Relaxed structures from a DFT study of C on In's site at the P core of the 90° Shockley partial in InP (F-43m)

They can include metastable forms and reference structures, such as a clean host or a free molecule. Learned potentials proposed many of the starting structures, and made any amorphous part.

The defect in the dipole's cell (CIn287P288, charge -2, net moment 1 μB), relaxed in r2SCAN:
576
Lattice="20.4103 -20.5032 0.021 22.9027 20.5032 -0.0398 0 0 16.707" pbc="T T T"
P 21.19 -17.528 0.018
In 23.586 -16.671 0.019
P 16.244 -14.118 0.014
P 23.487 -14.112 0.009
In 18.662 -13.257 0.014
P 11.416 -10.653 0.023
P 18.665 -10.688 0.009
In 21.08 -9.83 0.005
P 21.147 -7.266 0.003
In 30.655 -6.539 0.004
In 8.945 -6.359 0.022
P 8.844 -3.804 0.023
In 3.932 -2.977 0.016
In 18.955 -2.985 -0.004
In 39.94 -2.955 0.014
In 36.816 0.345 0.023
In 1.049 0.417 0.015
In 8.173 0.401 0.045
P 22.094 2.989 -0.014
In 17.388 3.89 -0.007
In 24.516 3.859 -0.015
P 17.446 6.433 0
P 24.612 6.419 -0.011
P 31.886 6.375 0.017
In 19.836 7.282 -0.009
In 27.038 7.261 -0.008
In 34.305 7.258 -0.016
P 12.639 9.767 -0.021
P 19.834 9.834 0
P 27.054 9.828 -0.007
In 15.033 10.61 0.032
In 22.229 10.699 -0.011
In 29.473 10.692 0.01
P 22.161 13.256 -0.011
P 29.432 13.257 -0.008
In 17.327 14.086 0.018
In 24.566 14.108 -0.016
P 24.422 16.665 -0.026
P 37.579 -3.862 0.061
In 33.043 -3.19 0.091
P 3.487 -0.442 0.078
P 14.974 13.151 0.085
In 14.563 0.584 0.2
In 12.067 0.586 1.464
P 12.759 -3.713 1.933
In 12.673 -6.293 2.034
P 30.344 -0.541 2.018
In 25.473 0.436 1.995
In 40.718 0.428 2.011
P 11.427 3.027 2.015
In 6.741 3.886 2.038
In 13.791 3.93 2.047
In 9.057 7.267 2.029
P 22.752 20.062 2.043
P 17.572 -17.511 2.089
In 19.983 -16.662 2.1
P 19.891 -14.102 2.098
P 27.072 -14.071 2.069
In 15.026 -13.254 2.105
In 22.296 -13.25 2.096
P 15.039 -10.671 2.097
P 22.276 -10.69 2.091
P 29.442 -10.697 2.072
In 31.856 -9.914 2.084
In 10.213 -9.758 2.118
In 17.464 -9.818 2.098
In 24.676 -9.826 2.09
P 31.831 -7.384 2.086
P 24.724 -7.27 2.086
P 10.229 -7.167 2.108
P 17.528 -7.25 2.101
In 19.957 -6.4 2.092
In 27.127 -6.421 2.081
P 27.26 -3.867 2.072
P 5.202 -3.809 2.115
P 20.129 -3.84 2.094
In 22.561 -2.964 2.073
In 29.669 -3.029 2.076
In 7.629 -2.912 2.149
In 15.294 -2.928 2.061
In 36.385 -2.94 2.149
P 15.932 -0.443 2.121
P 23.012 -0.427 2.057
In 32.919 0.319 2.077
In 4.75 0.426 2.139
In 18.313 0.417 2.107
P 33.097 2.897 2.113
P 4.375 2.974 2.08
P 18.523 2.975 2.08
P 25.741 2.991 2.057
In 35.566 3.745 2.079
In 20.918 3.849 2.079
In 28.207 3.813 2.052
P 35.515 6.348 2.072
P 21.013 6.408 2.079
P 28.258 6.388 2.074
P 13.841 6.462 2.079
In 30.7 7.225 2.119
In 16.247 7.251 2.089
In 23.415 7.278 2.078
P 16.242 9.794 2.109
P 23.433 9.84 2.078
P 30.707 9.819 2.095
In 18.623 10.675 2.085
In 25.845 10.698 2.079
P 18.555 13.227 2.085
P 25.798 13.262 2.075
In 20.937 14.106 2.073
In 28.214 14.133 2.081
P 20.782 16.66 2.054
In 23.171 17.521 2.053
In 34.181 -6.457 2.183
P 35.764 -0.454 2.218
P 34.065 -3.914 2.304
P 7.211 -0.376 2.26
P 12.33 -0.417 3.864
In 29.011 0.386 3.993
In 26.126 -2.977 4.149
In 11.646 -2.881 4.093
P 26.573 -0.444 4.113
In 1.074 0.43 4.148
In 37.192 0.442 4.105
P 14.932 2.964 4.12
P 7.867 3.101 4.149
In 24.535 3.85 4.147
In 10.262 3.928 4.113
P 10.253 6.469 4.118
P 24.405 16.656 4.143
P 21.196 -17.518 4.188
In 23.599 -16.669 4.19
P 16.28 -14.083 4.19
P 23.492 -14.112 4.183
In 25.888 -13.259 4.174
In 18.694 -13.238 4.189
P 11.417 -10.673 4.198
P 18.679 -10.676 4.183
P 25.848 -10.707 4.174
In 28.246 -9.88 4.164
In 13.831 -9.764 4.177
In 21.091 -9.826 4.18
P 21.149 -7.267 4.177
P 28.247 -7.341 4.17
P 13.863 -7.175 4.157
In 30.658 -6.59 4.179
In 16.317 -6.363 4.185
In 23.556 -6.397 4.17
In 9.023 -6.228 4.198
P 30.647 -4.077 4.163
P 37.654 -3.875 4.173
P 16.45 -3.799 4.191
P 23.715 -3.842 4.164
P 9.057 -3.62 4.207
In 3.906 -2.983 4.188
In 18.925 -2.966 4.177
P 3.493 -0.442 4.179
P 19.408 -0.437 4.233
P 39.639 -0.422 4.151
In 14.734 0.393 4.198
In 21.848 0.431 4.176
P 29.399 2.928 4.157
P 22.112 2.986 4.161
P 36.865 2.998 4.177
In 17.323 3.819 4.16
In 39.278 3.857 4.153
P 31.903 6.287 4.208
P 17.415 6.377 4.172
P 24.627 6.417 4.159
In 19.808 7.249 4.164
In 34.308 7.234 4.163
In 12.653 7.277 4.166
In 27.051 7.273 4.157
P 12.638 9.813 4.169
P 19.822 9.806 4.165
P 27.08 9.849 4.162
In 15.037 10.638 4.186
In 22.215 10.683 4.164
In 29.503 10.735 4.168
P 14.998 13.179 4.212
P 22.152 13.242 4.157
P 29.5 13.322 4.161
In 17.364 14.081 4.173
In 24.554 14.1 4.157
In 19.598 17.535 4.151
In 31.911 3.662 4.256
In 8.339 0.58 4.391
In 32.916 -3.058 4.452
P 32.307 -0.591 5.057
In 10.833 0.579 5.652
P 30.265 -0.634 5.97
In 29.602 -3.107 6.225
P 36.193 -0.48 6.229
In 25.462 0.447 6.23
In 40.858 0.45 6.217
P 11.428 3.026 6.177
P 18.503 2.968 6.25
P 25.726 2.999 6.244
In 13.822 3.843 6.222
In 20.91 3.834 6.244
In 28.177 3.832 6.224
P 13.836 6.399 6.234
P 21.007 6.397 6.25
P 28.25 6.402 6.249
In 9.059 7.267 6.219
In 23.412 7.266 6.244
In 25.84 10.685 6.247
P 18.574 13.202 6.244
P 25.785 13.248 6.245
In 28.199 14.116 6.239
P 20.813 16.651 6.235
In 23.2 17.521 6.242
P 22.87 20.074 6.237
P 17.595 -17.503 6.291
In 20.006 -16.656 6.287
P 19.899 -14.096 6.281
P 27.072 -14.073 6.277
In 15.066 -13.217 6.278
In 22.306 -13.249 6.276
P 22.278 -10.689 6.271
P 29.446 -10.69 6.256
P 15.052 -10.646 6.264
In 31.851 -9.882 6.281
In 10.213 -9.759 6.28
In 17.478 -9.809 6.27
In 24.677 -9.828 6.26
P 24.714 -7.275 6.262
P 31.847 -7.346 6.287
P 10.226 -7.168 6.282
P 17.538 -7.248 6.261
In 34.236 -6.515 6.335
In 19.964 -6.399 6.263
In 27.117 -6.444 6.258
In 12.671 -6.294 6.269
P 27.208 -3.894 6.255
P 5.175 -3.834 6.269
P 20.131 -3.844 6.256
P 12.747 -3.708 6.276
In 22.561 -2.969 6.254
In 36.517 -3.025 6.278
In 7.592 -2.916 6.27
In 15.263 -2.913 6.303
P 6.961 -0.429 6.324
P 23.03 -0.437 6.258
In 4.582 0.42 6.309
In 18.164 0.421 6.31
P 4.359 2.981 6.268
In 35.649 3.849 6.286
In 6.738 3.879 6.263
P 35.554 6.417 6.264
In 16.229 7.24 6.254
In 30.69 7.241 6.262
P 16.235 9.789 6.265
P 23.427 9.829 6.25
P 30.703 9.829 6.255
In 18.626 10.652 6.251
In 20.954 14.096 6.25
P 34.199 -3.979 6.426
P 15.694 -0.38 6.419
P 33.244 2.913 6.401
In 33.864 0.412 6.782
P 10.558 -0.435 8.036
In 29.234 0.413 8.213
In 37.379 0.423 8.245
In 28.274 -9.825 8.342
P 28.305 -7.272 8.348
P 13.898 -7.218 8.333
P 30.788 -3.877 8.344
P 37.698 -3.944 8.346
P 16.504 -3.836 8.349
P 23.72 -3.833 8.349
In 26.132 -2.952 8.339
In 11.264 -2.901 8.265
P 19.422 -0.452 8.348
P 26.721 -0.434 8.273
P 39.759 -0.447 8.337
In 21.843 0.435 8.336
P 7.921 2.978 8.33
P 22.096 2.99 8.339
P 29.42 2.968 8.305
P 15.01 3.093 8.331
In 10.286 3.881 8.276
In 17.388 3.887 8.339
In 24.519 3.855 8.331
P 10.248 6.428 8.3
P 17.448 6.429 8.338
P 24.609 6.416 8.339
In 12.652 7.233 8.32
In 19.837 7.279 8.34
In 27.033 7.259 8.338
P 12.644 9.772 8.329
P 19.836 9.83 8.344
P 27.049 9.827 8.34
In 22.231 10.695 8.342
In 29.467 10.695 8.338
P 22.165 13.253 8.345
P 29.426 13.26 8.334
In 17.388 14.017 8.341
In 24.57 14.107 8.34
P 24.427 16.663 8.338
In 19.631 17.499 8.339
P 21.198 -17.518 8.386
In 23.596 -16.662 8.378
P 16.275 -14.08 8.376
P 23.501 -14.101 8.366
In 18.693 -13.234 8.371
In 25.885 -13.207 8.351
P 18.675 -10.67 8.364
P 25.869 -10.657 8.35
P 11.414 -10.649 8.378
In 13.841 -9.79 8.359
In 21.09 -9.82 8.359
P 21.146 -7.259 8.358
In 8.94 -6.357 8.371
In 16.342 -6.39 8.355
In 23.557 -6.393 8.352
In 30.707 -6.438 8.363
P 8.838 -3.802 8.374
In 3.937 -2.977 8.376
In 18.956 -2.982 8.353
P 3.51 -0.439 8.448
In 1.083 0.429 8.412
In 8.162 0.402 8.399
P 36.877 2.955 8.374
In 31.896 3.782 8.422
In 39.283 3.86 8.354
P 31.888 6.37 8.367
In 34.308 7.266 8.35
In 15.041 10.604 8.359
P 15.009 13.146 8.395
In 14.563 0.579 8.55
In 33.191 -3.085 8.578
P 33.943 -0.628 9.23
In 12.065 0.582 9.811
P 35.988 -0.661 10.104
P 12.76 -3.708 10.284
P 27.071 -14.069 10.425
P 22.282 -10.685 10.445
P 29.44 -10.695 10.426
In 31.853 -9.92 10.432
In 24.681 -9.82 10.441
P 31.839 -7.385 10.431
P 24.729 -7.264 10.437
In 19.955 -6.399 10.448
In 27.131 -6.414 10.431
In 12.674 -6.287 10.388
P 27.256 -3.856 10.423
In 36.525 -3.167 10.449
In 22.558 -2.959 10.436
In 29.66 -3.024 10.43
In 15.295 -2.924 10.415
P 30.178 -0.494 10.401
P 23.032 -0.425 10.426
In 25.5 0.439 10.379
P 4.376 2.975 10.442
P 11.427 3.024 10.363
P 18.523 2.979 10.431
P 25.734 2.994 10.411
In 28.193 3.813 10.424
In 6.742 3.887 10.395
In 13.791 3.924 10.396
In 20.918 3.853 10.433
P 35.504 6.347 10.431
P 21.01 6.413 10.435
P 28.25 6.392 10.421
P 13.843 6.455 10.425
In 16.252 7.235 10.43
In 9.056 7.267 10.382
In 23.416 7.278 10.432
In 30.671 7.277 10.442
P 16.25 9.774 10.438
P 23.43 9.841 10.436
P 30.697 9.858 10.429
In 18.633 10.653 10.44
In 25.844 10.697 10.433
P 18.573 13.203 10.446
P 25.794 13.261 10.435
In 20.952 14.091 10.44
In 28.212 14.131 10.433
P 20.804 16.647 10.446
In 23.19 17.515 10.431
P 22.783 20.059 10.449
P 17.593 -17.508 10.486
In 20.003 -16.656 10.477
P 19.897 -14.097 10.46
In 15.022 -13.256 10.464
In 22.303 -13.245 10.453
P 15.037 -10.672 10.454
In 17.463 -9.818 10.455
In 10.212 -9.743 10.469
P 10.228 -7.155 10.458
P 17.527 -7.25 10.457
In 34.231 -6.59 10.53
P 5.199 -3.811 10.476
P 20.127 -3.838 10.453
In 7.627 -2.913 10.505
P 15.935 -0.44 10.473
In 4.751 0.426 10.516
In 18.317 0.42 10.46
In 40.768 0.44 10.492
In 35.538 3.744 10.453
P 7.211 -0.377 10.62
P 33.032 2.966 10.593
P 34.187 -4.063 10.664
In 32.494 0.48 11.019
P 12.331 -0.416 12.213
In 11.647 -2.879 12.446
In 36.849 0.4 12.38
P 16.251 -14.115 12.548
P 23.49 -14.112 12.541
In 18.669 -13.257 12.545
In 25.886 -13.259 12.53
P 18.67 -10.691 12.537
P 25.845 -10.706 12.528
P 11.42 -10.647 12.549
In 28.243 -9.881 12.519
In 13.834 -9.754 12.534
In 21.083 -9.833 12.533
P 21.15 -7.272 12.529
P 28.247 -7.339 12.519
P 13.867 -7.167 12.51
In 30.661 -6.604 12.526
In 16.32 -6.359 12.541
In 23.556 -6.396 12.524
P 30.657 -4.079 12.492
P 16.452 -3.795 12.547
P 23.723 -3.839 12.519
In 18.926 -2.962 12.535
In 26.135 -2.969 12.515
In 39.993 -2.963 12.54
P 26.609 -0.434 12.516
P 39.402 -0.439 12.485
In 14.734 0.395 12.549
In 21.851 0.433 12.535
In 29.045 0.424 12.484
P 14.932 2.966 12.472
P 22.108 2.989 12.516
P 29.397 2.974 12.527
P 36.786 2.961 12.54
P 7.869 3.093 12.502
In 17.324 3.822 12.513
In 39.221 3.817 12.517
In 10.263 3.918 12.463
In 24.531 3.853 12.506
P 17.413 6.38 12.527
P 24.628 6.419 12.514
P 31.863 6.443 12.548
P 10.249 6.457 12.468
In 12.65 7.256 12.514
In 19.806 7.253 12.525
In 27.053 7.274 12.516
In 34.304 7.266 12.527
P 12.636 9.789 12.512
P 19.816 9.811 12.536
P 27.08 9.85 12.516
In 15.053 10.555 12.536
In 22.213 10.682 12.527
In 29.499 10.746 12.521
P 22.148 13.242 12.535
P 29.5 13.329 12.514
In 17.375 14.028 12.542
In 24.552 14.097 12.523
P 24.401 16.653 12.526
P 21.204 -17.523 12.562
In 23.604 -16.668 12.554
In 9.024 -6.224 12.552
P 37.665 -3.926 12.576
P 9.059 -3.618 12.56
In 3.905 -2.989 12.557
P 3.484 -0.448 12.556
P 19.409 -0.433 12.589
In 1.062 0.423 12.563
P 15.03 13.08 12.564
In 32.986 -3.223 12.745
In 8.347 0.575 12.747
In 31.881 3.879 12.721
P 32.601 -0.682 13.49
In 10.84 0.577 14.007
P 30.501 -0.613 14.386
P 35.681 -0.567 14.483
P 11.431 3.025 14.531
P 17.561 -17.525 14.639
In 19.976 -16.673 14.64
P 19.88 -14.111 14.634
P 27.064 -14.085 14.63
In 22.288 -13.257 14.629
In 15.025 -13.247 14.633
P 15.042 -10.666 14.615
P 22.271 -10.695 14.623
P 29.427 -10.718 14.607
In 31.835 -9.934 14.625
In 17.467 -9.822 14.624
In 24.67 -9.827 14.612
In 10.217 -9.749 14.639
P 31.817 -7.408 14.63
P 17.536 -7.257 14.614
P 24.719 -7.27 14.612
P 10.23 -7.16 14.637
In 19.963 -6.404 14.617
In 27.125 -6.428 14.608
In 12.673 -6.289 14.623
P 27.252 -3.87 14.6
P 5.183 -3.84 14.629
P 20.135 -3.847 14.609
P 12.748 -3.704 14.629
In 29.665 -3.082 14.573
In 36.41 -3.09 14.635
In 22.566 -2.972 14.612
In 7.598 -2.919 14.627
P 23.03 -0.437 14.618
In 25.461 0.45 14.611
In 40.642 0.41 14.596
P 33.074 2.75 14.638
P 4.365 2.974 14.625
P 18.5 2.973 14.606
P 25.715 3.003 14.605
In 13.824 3.842 14.576
In 20.908 3.838 14.6
In 28.165 3.836 14.598
In 35.398 3.773 14.615
In 6.741 3.87 14.617
P 13.835 6.396 14.589
P 21.007 6.4 14.608
P 28.25 6.409 14.611
P 35.519 6.373 14.603
In 9.052 7.244 14.57
In 16.232 7.231 14.62
In 23.414 7.265 14.601
In 30.677 7.293 14.648
P 16.233 9.778 14.646
P 23.43 9.828 14.609
P 30.697 9.869 14.62
In 18.616 10.664 14.626
In 25.844 10.682 14.605
P 18.55 13.219 14.649
P 25.79 13.244 14.604
In 20.93 14.111 14.618
In 28.204 14.109 14.6
P 20.768 16.67 14.622
In 23.16 17.53 14.608
P 22.724 20.073 14.592
In 34.228 -6.668 14.67
P 34.157 -4.166 14.744
In 15.263 -2.909 14.657
P 6.97 -0.433 14.681
In 4.594 0.416 14.668
In 18.156 0.426 14.662
C 33.877 -0.5 14.752
P 15.688 -0.375 14.772
P 10.567 -0.435 16.392
P 33.731 -0.791 16.499
In 11.268 -2.901 16.62
P 26.758 -0.435 16.627
In 29.303 0.409 16.628
In 31.934 3.778 16.64
In 10.289 3.879 16.631
In 25.871 -13.226 16.703
P 25.844 -10.681 16.703
In 28.248 -9.867 16.694
In 13.84 -9.793 16.708
P 28.254 -7.325 16.698
P 13.899 -7.22 16.685
In 16.342 -6.392 16.706
In 23.559 -6.397 16.704
P 30.677 -4.012 16.691
P 16.504 -3.837 16.701
P 23.737 -3.836 16.698
In 26.157 -2.953 16.689
P 19.409 -0.453 16.697
P 39.407 -0.433 16.677
In 21.825 0.436 16.681
P 36.768 2.934 16.659
P 7.925 2.975 16.684
P 29.433 2.968 16.657
P 15.009 3.097 16.689
In 39.195 3.806 16.678
P 10.248 6.424 16.654
In 12.652 7.229 16.677
